DFT results

near-interface Ga dangling bond with three N back-bonds at SiO2 on both polar faces of Al0.25Ga0.75N, 0.6 Å into the Al0.25Ga0.75N from interface 1, the metal face, (0001), of Al0.25Ga0.75N against SiO2, total charge 0, reaction: among the atoms of Ga• + HF, a step that breaks O-H and forms O-H; HISS (remark: one path at one site in one model; the reactants have a lower arrangement; not checked against measurements); reaction energy (negative = exothermic) 0.42 eV
pseudomorphic Al0.25Ga0.75N layer on a GaN(0001) substrate, Ga atom (bonded to 4 N at 1.95 to 1.96 Å; 6.2 Å into the GaN from the interface at the Ga face (0001) of GaN) in a stack; PBEsol ΔSCF on HSE06 geometries (remark: atoms' shifts narrowly missed their lab check; one small model of the interface; the alloy is an ordered stand-in); EB − ⟨EB⟩ for Ga 2p (average taken inside the GaN) 0.00 eV; initial-state contribution to the Ga 2p core-level shift relative to the mean line inside the GaN 0.00 eV; electronic relaxation contribution to the Ga 2p BE shift from the average over interior gallium atoms of the GaN 0.00 eV
Al–Cl bond cleavage in Al(N(CH3)2)2Cl* to give Al(N(CH3)2)2* and Cl* on the Al-terminated (110) surface of Al3Ta; rev-vdW-DF2 (remark: this method missed its lab check; the top lies below the separated reactants or products); activation energy from the adsorbed reactant 0.60 eV; apparent activation energy relative to the gas-phase reactant -2.51 eV
one H2O molecule on free-standing graphene with a divacancy whose 4 rim atoms are replaced by O; transition-state theory on r2SCAN+rVV10 (remark: not checked against measurements; rough, by a factor of ten or more; no tunnelling); log10 of the number of permeation-barrier crossings per pore per second from feed gas at 1 bar and 25 °C -65.9; common logarithm of the kinetic prefactor in s⁻¹ for transmission through one opening from gas at 1 bar and 25 °C 2.9; log10 of the number of permeation-barrier crossings per pore per second from feed gas at 1 bar and 400 °C -26.4; common logarithm of the kinetic prefactor in s⁻¹ for transmission through one opening from gas at 1 bar and 400 °C 4.1
the reaction CH3CHCHCH2* → CH2CHCHCH2* + H* on Ru(10-11); rev-vdW-DF2 (remark: this method missed its lab check); activation energy from the adsorbed reactant 0.29 eV
one Pd atom filling a single Al vacancy 4.9 Å beneath the Al/Sc-terminated (111) facet of Al3Sc; rev-vdW-DF2; height h of Pd above the top atoms of the bare surface -4.92 Å; Pd offset from the lattice site 0.04 Å; nearest-neighbor Pd–Al distance 2.79 Å; nearest-neighbor Pd–Sc distance 2.96 Å; Bader net atomic charge Q(Pd) -1.72 e; maximum host-atom displacement Δr_max 0.11 Å
amorphous HfO2 film surface with an areal OH density of 6.7/nm², reaction C6H6N* + H* → aniline at a full inhibitor layer of aniline (bound by aniline + OH* → C6H6N* + H2O; 4.2 per nm²), 1.19 nm² supercell; transition-state theory on r2SCAN+rVV10 (remark: this method missed its lab check on layers' densities and losses; one patch of a glass that a learned potential made; other bonds change too; with estimated vibrations); Arrhenius activation energy for product desorption into the gas phase at 250 °C 1.37 eV; log10 of the pre-exponential of the product desorption step in s⁻¹ at 250 °C 18.0; log10 k in s⁻¹ for the product desorption step at 250 °C 4.8
pair of neutral Cl and Ti atoms in vacuum, lowest electronic state found, head-on collision, vs. center-of-mass energy; scalar-relativistic LDA (remark: not checked against measurements); minimum approach distance at an energy of 1000 eV 0.4645 Å; minimum approach distance at an energy of 3000 eV 0.304 Å
Y2Si2O7 glass, reaction Y-O + HF → Y-F + H-O of one molecule with one Y-O bond, at one 2.26 Å bond picked for a low transition state and for a low product, with the attacked Y bonded to 8 O, and the leaving O to 1 Si and 2 Y at angles of 98° and 141° to the bond; PBE0-D3(BJ) on r2SCAN+rVV10 geometries (remark: a learned potential made the glass; the molecule falls apart with no barrier; the attacked bond doesn't fully break); theoretical Eg (supercell, Γ, product state) 6.86 eV
Ta (elemental tantalum) [Im-3m], tensile axis ∥ [210], all other σij = 0; DFT (PBEsol); σ_true at 1% tensile strain 1.76 GPa; σ_true at 2.5% tensile strain 4.26 GPa; σ_true at 5% tensile strain 8.26 GPa; σ_true at 7.5% tensile strain 11.2 GPa; σ_true at 10% tensile strain 13.2 GPa; σ_true at 12.5% tensile strain 15.5 GPa
a-In–Ga–Zn–O with cation ratio In:Ga:Zn = 1:1:2, Zn atom (neighbours O at 1.94, 1.97, 1.98 and 2.07 Å; nearest metal Zn at 2.77 Å; 4.98 Å from the defect) at an O vacancy (charge +1; the missing O was bonded to 1 Ga and 2 Zn; nearest metals Ga at 1.9 Å, Zn at 2.1 Å, Zn at 2.5 Å, Zn at 3.2 Å and Ga at 3.3 Å); LAK on r2SCAN geometries (remark: not checked against measurements; a learned potential made the glass; the isotropic part lacks core polarization; this form is never the stable one in HSE06); ⁶⁷Zn isotropic hf coupling 8.0 MHz; principal ⁶⁷Zn HFCC (smallest in magnitude) 6.9 MHz; intermediate-magnitude principal component of the zinc-67 hyperfine interaction 7.8 MHz; principal ⁶⁷Zn hyperfine coupling constant of largest magnitude 9.4 MHz
the gas-phase reaction InBr3(SMe2) → InBr3 + Me2S; a collision-limit estimate on r2SCAN-D4//PBE0-D3(BJ) (remark: not checked against measurements); upper bound on log10(k∞/s⁻¹) at 200 °C 6.4; upper bound on log10(k∞/s⁻¹) at 300 °C 8.4; upper bound on log10(k∞/s⁻¹) at 400 °C 9.9